Relaxed structures from a DFT study of In on P's site near the interface of Al2O3 on In-terminated InP(001)

They can include metastable forms and reference structures, such as a clean host or a free molecule. Learned potentials proposed many of the starting structures, and made any amorphous part.

A periodic cell (Al58H2In57O98P47, charge -1, net moment 1 μB), relaxed in HSE06:
262
Lattice="11.8136 0 0 0 11.8136 0 0.3338 0.4991 31.6408" pbc="T T T"
In 0.511 0.138 0.064
O 7.864 10.813 0.093
In 8.979 3.075 0.164
In 2.734 3.326 0.219
In 11.479 6.33 0.173
In 6.068 0.027 0.425
In 8.917 9.225 0.912
In 2.935 9.101 0.974
P 4.508 4.771 1.467
P 7.4 1.775 1.686
P 10.289 4.662 1.699
P 1.53 1.725 1.809
P 1.354 7.438 1.833
P 7.311 7.486 1.76
P 10.632 10.805 1.805
P 4.542 10.644 2.035
In 5.833 3.277 3.078
In 8.969 0.309 3.187
In 11.815 3.203 3.207
In 3.099 6.087 3.162
In 8.843 6.103 3.266
In 0.042 9.172 3.279
In 2.961 0.347 3.38
In 5.977 8.995 3.362
P 1.614 4.641 4.609
P 7.282 4.646 4.645
P 10.378 7.644 4.648
P 4.529 1.787 4.733
P 10.327 1.779 4.734
P 7.503 10.572 4.675
P 4.412 7.602 4.767
P 1.536 10.595 4.794
In 0.156 6.186 6.063
In 5.976 0.21 6.159
In 11.824 0.295 6.205
In 2.987 3.201 6.214
In 8.729 3.208 6.166
In 5.93 6.128 6.212
In 8.942 9.085 6.19
In 3.012 9.136 6.265
In 10.422 4.669 7.625
P 1.524 1.723 7.717
P 7.383 1.654 7.689
P 4.465 4.663 7.706
P 1.555 7.644 7.673
P 7.421 7.631 7.676
P 4.511 10.594 7.691
P 10.387 10.577 7.681
In 11.858 9.082 9.14
In 3.004 0.232 9.16
In 8.922 0.243 9.161
In 5.946 3.169 9.154
In 2.992 6.149 9.158
In 5.96 9.107 9.17
In 0.098 3.185 9.333
In 8.817 6.201 9.302
P 4.5 7.595 10.649
P 1.505 10.569 10.64
P 10.408 1.641 10.72
P 4.474 1.71 10.658
P 7.377 4.648 10.701
P 1.597 4.697 10.736
P 10.404 7.646 10.698
P 7.455 10.564 10.653
In 5.992 0.256 12.102
In 8.938 3.193 12.102
In 2.972 9.057 12.061
In 3.041 3.198 12.152
In 5.95 6.141 12.184
In 11.875 6.145 12.165
In 8.915 9.102 12.151
In 11.861 11.991 12.199
P 4.468 10.54 13.48
P 1.51 1.762 13.608
P 7.461 1.754 13.588
P 10.4 4.643 13.636
P 1.526 7.644 13.649
P 4.496 4.647 13.66
P 7.493 7.585 13.655
P 10.351 10.536 13.682
In 3.04 0.234 14.921
In 5.985 9.165 14.969
In 8.91 0.293 15.085
In 5.967 3.164 15.103
In 2.992 6.114 15.07
In 11.777 9.016 15.147
In 11.845 3.188 15.166
In 8.957 6.072 15.168
P 4.609 7.582 16.448
P 1.417 10.736 16.392
P 4.637 1.467 16.467
P 7.275 10.756 16.479
P 1.554 4.691 16.605
P 10.4 1.657 16.66
P 7.445 4.576 16.656
P 10.488 7.438 16.752
In 2.965 9.103 17.454
In 8.806 9.103 17.538
In 3.034 2.927 17.659
In 6.316 6.426 17.965
In 0.31 0.44 18.172
In 8.835 2.978 18.175
O 1.486 7.935 18.369
In 6.036 0.339 18.454
In 0.458 6.156 18.46
O 7.288 8.097 18.603
O 1.494 2.024 18.786
O 7.754 1.396 19.15
O 4.409 3.301 19.166
H 9.592 4.03 19.316
O 2.683 10.118 19.315
O 8.616 10.215 19.357
O 3.339 5.964 19.683
O 4.309 0.66 19.764
Al 1.305 8.985 19.75
O 5.625 10.236 19.818
O 0.661 4.584 19.913
Al 7.125 9.281 19.918
Al 4.56 4.803 20.009
O 6.032 5.809 19.963
O 11.418 9.336 20.009
O 11.504 11.781 20.088
Al 1.09 2.908 20.242
Al 10.083 10.64 20.327
Al 3.967 10.826 20.328
O 11.693 6.928 20.628
Al 4.347 2.213 20.747
Al 7.927 1.406 20.959
O 11.379 2.453 21.008
O 6.216 2.165 21.128
O 2.236 8.306 21.105
O 2.561 2.914 21.233
Al 3.04 6.78 21.153
O 9.492 0.434 21.334
Al 0.393 5.479 21.398
O 7.123 8.212 21.38
Al 6.158 6.696 21.533
Al 10.94 8.322 21.5
O 4.713 3.994 21.594
O 9.539 9.522 21.601
O 8.496 3.043 21.699
Al 11.338 0.783 21.794
O 3.154 10.63 21.988
Al 10.221 3.237 22.134
Al 6.655 3.656 22.127
O 2.059 5.626 22.14
O 4.498 6.884 22.137
O 7.267 11.945 22.139
O 4.239 1.15 22.345
O 10.873 4.87 22.404
O 1.205 0.885 22.547
O 6.874 5.422 22.549
Al 3.019 4.056 22.593
O 9.828 7.37 22.63
Al 2.128 9.239 22.623
Al 8.436 8.549 22.672
O 0.311 9.034 22.683
Al 5.914 1.055 22.81
Al 8.915 11.504 23.005
Al 2.818 12.115 22.997
O 10.811 11.443 23.197
O 10.93 2.28 23.447
O 6.455 2.655 23.571
Al 10.192 6.008 23.653
O 1.566 3.703 23.765
O 2.851 8.085 23.781
O 8.502 9.965 23.845
O 4.099 4.73 23.873
Al 0.986 2.017 23.954
Al 3.775 6.543 23.975
O 7.567 7.692 24.016
Al 11.736 10.205 23.973
O 8.778 1.094 24.153
Al 7.168 6.006 24.247
O 1.752 10.315 24.226
O 8.871 5.185 24.446
O 2.742 1.208 24.542
O 6.102 0.416 24.579
O 11.668 6.34 24.594
Al 7.276 1.717 24.794
Al 1.134 5.086 24.865
O 5.273 6.835 24.854
Al 10.231 1.636 25.107
Al 2.362 8.955 25.242
Al 8.134 8.947 25.28
O 12.016 1.419 25.413
Al 4.984 4.537 25.387
O 6.722 4.749 25.412
O 2.566 5.94 25.379
O 10.959 9.555 25.407
O 6.322 9.563 25.574
O 9.41 7.58 25.745
Al 8.455 4.125 25.9
Al 11.324 7.755 25.87
O 10.157 3.321 25.973
Al 5.372 8.161 26.046
Al 3.645 1.386 26.063
O 4.561 2.954 26.125
Al 6.041 11.236 26.056
O 7.778 2.49 26.229
O 0.998 4.274 26.446
O 1.207 8.304 26.37
O 3.693 8.742 26.351
O 9.688 0.462 26.491
O 4.53 11.81 26.734
O 8.556 9.72 26.875
Al 10.233 10.516 26.877
Al 0.712 0.974 26.999
O 4.462 5.316 27
Al 2.58 5.08 27.139
Al 11.371 3.589 27.238
O 11.062 6.536 27.199
Al 9.299 6.643 27.231
O 6.534 7.449 27.228
O 12.031 11.17 27.227
O 2.352 1.435 27.305
O 8.609 5.051 27.433
O 6.899 12.087 27.397
Al 8.385 1.29 27.59
Al 2.565 8.079 27.739
Al 4.777 3.64 27.887
O 11.496 1.993 28.036
O 1.894 6.421 28.101
Al 7.632 8.861 28.235
Al 5.529 6.325 28.254
O 3.04 3.79 28.358
O 10.786 9.431 28.406
O 4.128 7.538 28.52
Al 5.356 12.167 28.527
O 4.854 2.07 28.612
O 6.126 4.626 28.63
Al 12.056 6.132 28.564
O 8.818 7.479 28.645
O 6.06 9.68 28.594
O 8.518 2.684 28.735
O 11.642 4.43 28.81
O 1.975 9.525 28.834
Al 0.384 10.37 28.763
Al 3.035 1.924 28.939
Al 7.853 4.259 28.907
O 9.185 12.141 29.04
O 3.663 11.945 29.32
Al 10.641 1.226 29.42
Al 5.149 8.554 29.544
Al 9.985 8.409 29.662
O 8.451 9.552 29.726
O 11.454 7.119 29.808
O 6.099 7.097 29.907
Al 3.002 10.503 29.949
O 11.775 11.713 29.884
Al 8.016 11.211 29.982
O 6.419 12.026 30.01
O 1.692 2.143 30.117
Al 0.536 3.492 30.171
O 8.106 4.837 30.606
O 10.871 2.5 30.711
O 4.149 9.371 30.686
H 4.207 2.98 30.836
O 1.26 4.736 31.175
O 10.342 8.453 31.41
O 2.103 10.842 31.406
In 6.785 6.227 31.627

A periodic cell (Al58H2In57O98P47, charge -2), relaxed in HSE06:
262
Lattice="11.8136 0 0 0 11.8136 0 0.3338 0.4991 31.6408" pbc="T T T"
In 0.51 0.125 0.079
O 7.867 10.803 0.097
In 8.982 3.08 0.179
In 2.741 3.329 0.233
In 11.473 6.328 0.181
In 6.073 0.022 0.434
In 8.914 9.21 0.929
In 2.933 9.092 0.982
P 4.515 4.768 1.473
P 7.402 1.776 1.685
P 10.292 4.66 1.709
P 1.536 1.719 1.807
P 1.354 7.426 1.832
P 7.305 7.477 1.77
P 10.636 10.786 1.798
P 4.542 10.637 2.032
In 5.853 3.288 3.101
In 8.973 0.295 3.18
In 11.824 3.193 3.222
In 3.092 6.073 3.176
In 8.838 6.096 3.29
In 0.038 9.156 3.288
In 2.967 0.342 3.389
In 5.972 8.993 3.379
P 1.607 4.637 4.625
P 10.342 1.741 4.713
P 4.538 1.787 4.728
P 7.308 4.629 4.681
P 10.368 7.644 4.66
P 7.501 10.578 4.67
P 4.408 7.589 4.769
P 1.545 10.573 4.784
In 0.116 6.16 6.102
In 5.984 0.219 6.173
In 11.839 0.273 6.204
In 2.995 3.193 6.221
In 8.818 3.189 6.191
In 5.944 6.135 6.231
In 8.92 9.084 6.206
In 3.01 9.122 6.28
P 1.583 1.658 7.697
P 7.394 1.665 7.692
P 4.465 4.666 7.71
In 10.397 4.69 7.7
P 1.541 7.642 7.683
P 7.364 7.692 7.688
P 4.508 10.598 7.684
P 10.384 10.577 7.685
In 3.032 0.218 9.171
In 8.92 0.248 9.17
In 0.099 3.126 9.206
In 5.972 3.198 9.167
In 2.975 6.141 9.168
In 8.87 6.244 9.197
In 5.931 9.129 9.18
In 11.847 9.082 9.16
P 1.504 10.579 10.649
P 10.418 1.646 10.712
P 4.48 1.73 10.659
P 1.557 4.668 10.702
P 7.394 4.713 10.68
P 4.483 7.599 10.657
P 10.374 7.689 10.726
P 7.44 10.577 10.665
In 5.989 0.278 12.103
In 3.025 3.22 12.133
In 8.933 3.222 12.055
In 11.857 6.149 12.121
In 2.958 9.06 12.064
In 5.948 6.14 12.174
In 8.91 9.132 12.168
In 11.847 11.999 12.197
P 4.462 10.549 13.48
P 1.508 1.771 13.605
P 7.469 1.78 13.579
P 10.394 4.652 13.625
P 1.509 7.639 13.644
P 4.483 4.657 13.66
P 7.482 7.598 13.661
P 10.342 10.56 13.709
In 3.032 0.243 14.913
In 5.974 9.174 14.966
In 8.903 0.322 15.088
In 5.962 3.176 15.085
In 11.839 3.2 15.147
In 2.981 6.122 15.061
In 11.769 9.018 15.137
In 8.95 6.078 15.151
P 4.6 7.587 16.449
P 1.41 10.74 16.391
P 4.634 1.478 16.461
P 7.268 10.768 16.48
P 1.546 4.696 16.604
P 10.398 1.679 16.666
P 7.439 4.582 16.652
P 10.479 7.441 16.752
In 2.956 9.108 17.448
In 8.797 9.109 17.528
In 3.03 2.936 17.649
In 6.311 6.431 17.956
In 0.304 0.45 18.161
In 8.829 2.997 18.173
In 6.035 0.35 18.437
In 0.44 6.16 18.444
O 1.488 7.931 18.376
O 7.287 8.097 18.603
O 1.498 2.024 18.788
O 7.753 1.403 19.15
O 4.406 3.298 19.167
H 9.572 4.041 19.334
O 2.682 10.117 19.319
O 8.617 10.212 19.36
O 3.345 5.963 19.685
O 4.315 0.657 19.767
Al 1.308 8.984 19.751
O 5.622 10.226 19.83
O 0.66 4.587 19.912
Al 7.124 9.28 19.916
Al 4.566 4.801 20.006
O 6.037 5.807 19.963
O 11.422 9.337 20.016
O 11.504 11.782 20.084
Al 1.091 2.912 20.237
Al 10.085 10.637 20.323
Al 3.971 10.822 20.326
O 11.69 6.93 20.634
Al 4.347 2.212 20.743
Al 7.929 1.406 20.954
O 11.382 2.453 21.011
O 6.217 2.165 21.13
O 2.238 8.304 21.108
O 2.56 2.915 21.233
Al 3.042 6.779 21.152
O 9.494 0.435 21.333
Al 0.394 5.48 21.395
O 7.127 8.21 21.381
Al 6.16 6.694 21.53
Al 10.943 8.324 21.504
O 4.715 3.995 21.594
O 9.542 9.525 21.605
O 8.497 3.042 21.704
Al 11.341 0.778 21.784
O 3.156 10.63 21.992
Al 10.223 3.236 22.135
Al 6.656 3.655 22.127
O 2.06 5.625 22.14
O 4.5 6.884 22.139
O 7.27 11.945 22.137
O 4.24 1.154 22.345
O 10.875 4.87 22.404
O 1.205 0.884 22.547
O 6.875 5.421 22.55
Al 3.021 4.056 22.591
O 9.829 7.371 22.634
Al 2.13 9.239 22.625
Al 8.437 8.549 22.672
O 0.313 9.033 22.688
Al 5.916 1.056 22.805
Al 8.919 11.502 23
Al 2.82 12.117 22.995
O 10.816 11.443 23.194
O 10.932 2.285 23.452
O 6.456 2.655 23.572
Al 10.193 6.007 23.653
O 1.568 3.701 23.765
O 2.854 8.085 23.782
O 8.502 9.965 23.845
O 4.101 4.729 23.873
Al 0.984 2.017 23.953
Al 3.778 6.542 23.974
O 7.57 7.691 24.018
Al 11.738 10.206 23.975
O 8.782 1.09 24.151
Al 7.167 6.006 24.248
O 1.753 10.313 24.23
O 8.872 5.184 24.447
O 2.743 1.206 24.543
O 6.104 0.412 24.575
O 11.669 6.337 24.595
Al 7.28 1.713 24.789
Al 1.135 5.084 24.864
O 5.275 6.837 24.853
Al 10.232 1.635 25.109
Al 2.363 8.953 25.243
Al 8.136 8.945 25.279
O 12.018 1.414 25.413
Al 4.985 4.532 25.386
O 6.723 4.747 25.412
O 2.567 5.938 25.377
O 10.96 9.553 25.407
O 6.322 9.56 25.572
O 9.413 7.578 25.746
Al 8.457 4.123 25.902
Al 11.325 7.752 25.872
O 10.16 3.321 25.975
Al 5.374 8.159 26.049
Al 3.646 1.382 26.065
O 4.563 2.949 26.123
Al 6.042 11.234 26.054
O 7.782 2.486 26.223
O 1.001 4.27 26.445
O 1.208 8.3 26.37
O 3.694 8.74 26.352
O 9.689 0.459 26.489
O 4.531 11.804 26.73
O 8.557 9.718 26.873
Al 10.235 10.513 26.879
Al 0.713 0.97 27.001
O 4.464 5.312 26.997
Al 2.582 5.077 27.139
Al 11.374 3.586 27.241
O 11.065 6.532 27.201
Al 9.301 6.64 27.232
O 6.537 7.444 27.225
O 12.034 11.165 27.227
O 2.353 1.431 27.306
O 8.609 5.05 27.433
O 6.9 12.084 27.393
Al 8.387 1.287 27.591
Al 2.567 8.076 27.741
Al 4.778 3.635 27.886
O 11.493 1.988 28.032
O 1.895 6.418 28.099
Al 7.631 8.861 28.234
Al 5.534 6.321 28.255
O 3.043 3.786 28.353
O 10.787 9.429 28.405
O 4.13 7.532 28.517
Al 5.361 12.16 28.531
O 4.856 2.064 28.606
O 6.127 4.622 28.627
Al 12.058 6.129 28.569
O 8.818 7.479 28.643
O 6.054 9.674 28.584
O 8.509 2.682 28.727
O 11.646 4.425 28.81
O 1.978 9.521 28.831
Al 0.386 10.366 28.765
Al 3.037 1.921 28.945
Al 7.854 4.257 28.912
O 9.19 12.142 29.042
O 3.667 11.939 29.319
Al 10.649 1.222 29.426
Al 5.15 8.548 29.544
Al 9.983 8.407 29.663
O 8.449 9.554 29.716
O 11.457 7.12 29.809
O 6.104 7.094 29.903
O 11.779 11.707 29.883
Al 3.006 10.497 29.952
Al 8.024 11.212 29.99
O 6.425 12.021 30.01
O 1.685 2.133 30.107
Al 0.539 3.487 30.178
O 8.111 4.837 30.604
O 10.87 2.501 30.709
O 4.15 9.363 30.685
H 4.186 2.983 30.817
O 1.267 4.734 31.171
O 10.329 8.444 31.408
O 2.103 10.833 31.404
In 6.786 6.226 31.636

A periodic cell (Al58H2In57O98P47, charge +4), relaxed in HSE06:
262
Lattice="11.8136 0 0 0 11.8136 0 0.3338 0.4991 31.6408" pbc="T T T"
In 6.439 5.607 -0.003
O 7.518 10.629 0.025
In 8.962 2.988 0.133
In 2.673 3.181 0.124
In 11.6 6.175 0.121
In 5.91 0.059 0.311
In 8.791 9.108 0.537
In 2.886 9.12 0.923
P 4.445 4.657 1.482
P 7.347 1.718 1.656
P 10.261 4.606 1.659
P 7.288 7.413 1.721
P 10.503 10.692 1.666
P 1.489 1.628 1.796
P 1.365 7.39 1.821
P 4.498 10.638 2.026
In 8.835 0.137 3.024
In 5.807 3.206 3.049
In 11.785 3.161 3.026
In 3.142 6.109 3.1
In 11.763 9.109 3.142
In 8.838 6.053 3.151
In 5.954 8.958 3.254
In 2.914 0.275 3.358
P 7.291 4.649 4.639
P 10.286 7.592 4.641
P 4.497 1.727 4.713
P 10.374 1.706 4.718
P 1.517 4.572 4.653
P 1.474 10.485 4.725
P 7.445 10.525 4.669
P 4.419 7.57 4.759
In 8.403 2.817 5.865
In 0.344 6.499 5.854
In 5.915 0.149 6.144
In 3.079 3.176 6.206
In 5.897 6.098 6.212
In 2.984 9.093 6.215
In 8.896 9.087 6.181
In 11.808 11.904 6.19
In 11.408 3.57 6.551
P 1.508 1.667 7.638
P 7.389 7.617 7.641
P 7.341 1.607 7.742
P 4.457 4.652 7.712
P 1.529 7.623 7.733
P 4.457 10.549 7.676
P 10.338 10.522 7.699
In 3.037 0.164 9.236
In 8.894 0.168 9.195
In 5.904 3.174 9.19
In 3.017 6.125 9.189
In 5.917 9.095 9.195
In 11.826 9.098 9.187
In 0.3 2.905 9.533
In 8.613 6.424 9.465
P 10.327 1.648 10.701
P 4.449 1.714 10.662
P 7.404 4.623 10.668
P 1.525 4.72 10.695
P 4.474 7.589 10.656
P 10.412 7.613 10.697
P 7.409 10.545 10.66
P 1.476 10.566 10.652
In 2.957 9.056 12.114
In 5.968 0.254 12.155
In 3.002 3.196 12.184
In 8.925 3.218 12.197
In 5.945 6.15 12.215
In 8.881 9.098 12.194
In 11.852 12 12.249
In 11.835 6.126 12.265
P 4.448 10.544 13.492
P 1.479 1.777 13.614
P 7.436 1.758 13.594
P 4.472 4.656 13.628
P 10.381 4.64 13.691
P 1.504 7.645 13.652
P 7.476 7.581 13.661
P 10.331 10.544 13.663
In 3.028 0.25 14.954
In 5.979 9.183 15.01
In 8.898 0.302 15.127
In 5.937 3.179 15.138
In 2.991 6.13 15.107
In 8.935 6.092 15.236
In 11.763 9.036 15.19
In 11.838 3.191 15.25
P 1.406 10.754 16.391
P 4.63 1.47 16.471
P 4.599 7.601 16.455
P 7.272 10.768 16.492
P 1.561 4.705 16.62
P 10.395 1.648 16.681
P 7.416 4.592 16.665
P 10.48 7.461 16.764
In 2.961 9.127 17.484
In 8.809 9.126 17.592
In 3.04 2.932 17.692
In 6.307 6.455 18
In 0.323 0.437 18.226
In 8.828 2.987 18.208
O 1.456 7.979 18.358
In 6.037 0.349 18.518
In 0.496 6.177 18.517
O 7.263 8.139 18.614
O 1.483 2.049 18.785
O 7.767 1.404 19.154
O 4.425 3.333 19.158
H 9.612 4.101 19.261
O 2.653 10.16 19.308
O 8.602 10.244 19.382
O 4.285 0.698 19.745
O 3.349 6.007 19.674
Al 1.276 9.012 19.765
O 5.615 10.284 19.813
O 0.681 4.607 19.924
Al 4.559 4.832 20.014
O 6.036 5.835 19.974
Al 7.112 9.315 19.952
O 11.379 9.348 20.003
O 11.508 11.793 20.118
Al 1.092 2.925 20.259
Al 3.942 10.866 20.333
Al 10.072 10.67 20.36
O 11.709 6.955 20.634
Al 4.348 2.242 20.756
Al 7.939 1.419 20.976
O 11.368 2.478 20.992
O 6.221 2.171 21.121
O 2.241 8.341 21.097
O 2.572 2.949 21.233
Al 3.057 6.822 21.152
O 9.496 0.455 21.354
Al 0.421 5.507 21.414
O 7.122 8.246 21.407
Al 6.171 6.722 21.548
Al 10.927 8.347 21.514
O 4.733 4.016 21.588
O 9.529 9.563 21.644
O 8.5 3.07 21.678
Al 11.324 0.825 21.832
O 3.143 10.663 21.981
Al 10.222 3.27 22.122
Al 6.661 3.676 22.113
O 2.084 5.664 22.141
O 4.513 6.93 22.145
O 7.271 11.955 22.146
O 4.24 1.17 22.332
O 10.896 4.893 22.401
O 1.199 0.919 22.545
O 6.904 5.442 22.543
Al 3.034 4.089 22.603
O 9.82 7.391 22.645
Al 2.127 9.271 22.622
Al 8.429 8.576 22.712
O 0.311 9.07 22.676
Al 5.917 1.083 22.796
Al 8.907 11.511 23.03
Al 2.811 12.149 22.99
O 10.799 11.478 23.242
O 10.926 2.287 23.424
O 6.471 2.684 23.561
Al 10.235 6.027 23.647
O 1.567 3.742 23.768
O 2.854 8.121 23.786
O 4.119 4.787 23.853
O 8.493 9.98 23.9
Al 0.992 2.054 23.951
Al 3.781 6.589 23.951
Al 11.742 10.233 23.976
O 7.553 7.703 24.062
O 8.76 1.111 24.18
Al 7.278 5.986 24.222
O 1.758 10.356 24.224
O 8.928 5.178 24.444
O 2.734 1.28 24.52
O 6.076 0.456 24.563
O 11.703 6.378 24.587
Al 7.259 1.753 24.801
Al 1.152 5.113 24.875
O 5.229 6.815 24.944
Al 10.238 1.63 25.086
Al 2.381 9.008 25.242
Al 8.144 8.954 25.334
O 12.016 1.462 25.417
Al 4.996 4.725 25.393
O 6.761 4.794 25.424
O 2.6 5.939 25.402
O 10.974 9.563 25.411
O 6.327 9.592 25.657
O 9.422 7.58 25.777
Al 8.469 4.113 25.894
Al 11.362 7.783 25.867
Al 3.62 1.516 26.027
O 10.149 3.305 25.962
Al 5.98 11.281 26.012
O 4.518 3.103 26.127
Al 5.385 8.171 26.088
O 7.743 2.492 26.28
O 1.244 8.337 26.378
O 3.72 8.818 26.355
O 9.697 0.456 26.51
O 0.994 4.326 26.477
O 4.495 11.924 26.717
Al 10.27 10.508 26.882
Al 0.694 1.015 27.004
O 8.608 9.691 26.959
Al 2.613 5.133 27.126
O 4.499 5.423 27.084
Al 11.357 3.604 27.223
O 11.126 6.535 27.175
Al 9.372 6.599 27.23
O 12.042 11.201 27.223
O 2.326 1.538 27.283
O 6.585 7.54 27.334
O 8.671 5.011 27.443
O 6.839 12.074 27.383
Al 8.359 1.22 27.57
Al 2.614 8.155 27.742
Al 4.787 3.74 27.876
O 11.488 2.025 28.076
O 1.993 6.478 28.116
Al 5.571 6.371 28.307
Al 7.828 8.754 28.316
O 3.041 3.873 28.4
O 10.881 9.373 28.394
Al 5.297 0.512 28.455
Al 0.337 6.13 28.499
O 4.231 7.719 28.53
O 4.828 2.186 28.613
O 6.199 4.642 28.633
O 8.949 7.388 28.706
O 8.708 2.624 28.77
O 11.629 4.46 28.809
O 2.003 9.588 28.838
Al 0.398 10.408 28.753
Al 3.014 2.01 28.889
Al 7.918 4.195 28.883
O 6.472 9.714 29.023
O 9.023 12.023 29.035
Al 10.421 1.261 29.347
O 3.627 12.033 29.285
Al 5.261 8.606 29.648
Al 10.189 8.31 29.683
O 11.635 7.109 29.787
O 11.664 11.757 29.845
O 8.741 9.466 29.915
Al 3.018 10.574 29.921
Al 7.748 11.001 29.851
O 6.319 12.16 29.938
O 6.065 7.058 30.003
Al 0.477 3.473 30.121
O 1.729 2.206 30.163
O 8.096 4.748 30.625
O 10.85 2.458 30.731
O 4.195 9.481 30.696
H 4.333 2.868 30.968
O 1.205 4.682 31.216
O 2.074 10.88 31.379
O 10.47 8.25 31.491
In 0.753 0.649 31.592
